Within B3LYP-D4/C-PCM, the first transition state in the aqueous cleavage of the B-N bond of B(NH2)2-NHB(NH2)2 (a cluster model of boron nitride) by OH⁻ (3 further explicit waters, etchant at 1 mol/L, associative path; at this point: B-O forms) is found to have a boron–nitrogen separation along the bond to the leaving group of 1.461 Å, an absolute value of the imaginary frequency of 257 cm^-1, a length of the forming B–O bond of 2.190 Å and an attack angle relative to the bond to the leaving group of 101 °.